We ran r2SCAN meta-GGA on Y substituting for Ru (site 1 of 2) in 9R-BaRuO3 [R-3m] (1 in 6) and found that its unit-cell parameter a is 5.777 Å, its lattice parameter c is 22.39 Å, its average distance from the impurity site to the 6 nearest atoms is 2.235 Å and its relative change in mean atomic volume is 4.791 %.

When the (101) surface of BaRh2Ge2 [I4/mmm] (3.9 Å film) is calculated with r2SCAN meta-GGA, the computed E_gap is 0.00 eV.

We ran r2SCAN meta-GGA on a (100) slab of Fe4Pt2Pd3 [C2/m] (8.0 Å thick layer) and found that its D(E) averaged from about 0.2 eV below to about 0.2 eV above EF is 0.753 states/eV per atom, its near-EF spin polarization is -68.50 % and its largest on-site spin moment is 3.407 Bohr magnetons.

When the (11-20) surface of CoNiCu2 [R-3m] (7.4 Å film) is calculated with HISS (remark: doubtful: the cells may be in different spin or electronic states, so their differences needn't come from the stated change), the WF is 4.25 eV.